Computed values

r2SCAN meta-GGA run on MnCa2Br6, neutral bromine vacancy (next to 3 Ca) in a sheet, calculated in a cell of 27 atoms finished: height between the outermost atoms = 3.355 Å, mean outward shift of the defect site's first shell of neighbours = 0.332 Å, largest shift of a host atom = 0.385 Å
HSE06 hybrid DFT run on Sn3TiS2Se6, tellurium substitutional on sulfur (next to 2 Sn and 1 Ti) in a sheet, 25% Te doping finished: height between the outermost atoms = 3.430 Å, mean distance from the doped site to its 3 nearest neighbours = 2.843 Å, change in area per atom = 1.658 %
r2SCAN meta-GGA run on AlCoCl6, zinc substitutional on cobalt in a sheet, substituted fraction x = 1/4 finished: height between the outermost atoms = 2.762 Å, mean distance from the doped site to its 6 nearest neighbours = 2.446 Å
r2SCAN meta-GGA run on CrCu2Se4, gallium substitutional on copper in a sheet, substituted fraction x = 1/8 finished: height between the outermost atoms = 2.812 Å, mean distance from the doped site to its 4 nearest neighbours = 2.400 Å, change in area per atom = 2.932 %
DFT (PBEsol) run on Tl2HSBr, (100)-cut slab, thickness: approx. 12 Å, indexing: ordered cell, substitution: In for outermost Tl finished: height between the outermost atoms = 10.65 Å, distance from a replaced site to the nearest atom of the rest of the film = 3.057 Å
r2SCAN meta-GGA run on LaOAt, neutral astatine vacancy in a sheet, calculated in a cell of 24 atoms finished: height between the outermost atoms = 6.407 Å, mean outward shift of the defect site's first shell of neighbours = 0.003 Å, largest shift of a host atom = 0.035 Å
r2SCAN meta-GGA run on GeTiTe3, neutral tellurium-on-titanium antisite defect in a sheet, calculated in a cell of 30 atoms finished: height between the outermost atoms = 3.727 Å, mean outward shift of the defect site's first shell of neighbours = 0.178 Å, largest shift of a host atom = 0.194 Å
r2SCAN meta-GGA run on GaRhSe3, neutral rhodium vacancy in a sheet, calculated in a cell of 20 atoms finished: height between the outermost atoms = 7.043 Å